Compound	Space group	Method	Result
trigonal CdZnTeSe	P3m1, #156	r2SCAN+rVV10	NN Zn–Se separation 2.56 Å; NN Cd–Se separation 2.62 Å; NN Zn–Te separation 2.63 Å
trigonal Tl2Se	P-3m1, #164	r2SCAN+rVV10	NN Tl–Se separation 3.03 Å
orthorhombic Rb2TiF5	Immm, #71	r2SCAN+U	NN Ti–F separation 1.96 Å; NN Rb–F separation 2.77 Å
cubic AgPd4Te8	F-43m, #216	r2SCAN+rVV10	NN Pd–Te separation 2.68 Å; NN Ag–Te separation 2.70 Å
monoclinic ScMg3Ag	C2/m, #12	r²SCAN	NN Mg–Ag separation 2.75 Å; NN Sc–Ag separation 3.00 Å
tetragonal NiPtTaO6	P42nm, #102	r2SCAN+U	NN Pt–O separation 1.95 Å; NN Ta–O separation 1.96 Å; NN Ni–O separation 2.03 Å
orthorhombic Au3Sb	Cmcm, #63	r²SCAN	NN Au–Sb separation 2.83 Å; minimum Au–Au interatomic distance 2.84 Å
Rb2AgAmBr6	C2/m	r2SCAN+rVV10	NN Ag–Br separation 2.79 Å; NN Am–Br separation 2.83 Å; NN Rb–Br separation 3.38 Å
orthorhombic Zr6Fe2Zn	Immm, #71	r²SCAN	minimum Fe–Fe interatomic distance 2.34 Å; NN Zr–Fe separation 2.53 Å; NN Zr–Zn separation 2.84 Å
triclinic C16H28N2O5S	P1, #1	r2SCAN+rVV10	NN H–N separation 1.02 Å; NN C–H separation 1.09 Å; NN C–N separation 1.15 Å; NN C–O separation 1.41 Å; minimum C–C interatomic distance 1.45 Å; NN O–S separation 1.49 Å
RbAg2AsO4	I-42m	r²SCAN	NN As–O separation 1.70 Å; NN Ag–O separation 2.36 Å; NN Rb–O separation 2.94 Å
monoclinic Ca2Ir2InSn3	Cm, #8	r²SCAN	NN Ir–Sn separation 2.71 Å; NN Ir–In separation 2.77 Å; NN Ca–Ir separation 3.01 Å
Li2Co(PO4)F	Pnma	r2SCAN+U	NN P–O separation 1.52 Å; NN Li–F separation 1.87 Å; NN Li–O separation 2.00 Å; NN Co–O separation 2.03 Å
monoclinic SnRuSe	P21/c, #14	r²SCAN	NN Ru–Se separation 2.41 Å; NN Sn–Ru separation 2.68 Å
monoclinic Li3Ce2NpSe6	C2/m, #12	r²SCAN	NN Li–Se separation 2.88 Å; NN Np–Se separation 2.94 Å; NN Ce–Se separation 2.97 Å
rhombohedral Ca2Al3Si	R-3m, #166	r²SCAN	minimum Al–Al interatomic distance 2.75 Å; NN Al–Si separation 2.80 Å; NN Ca–Si separation 3.23 Å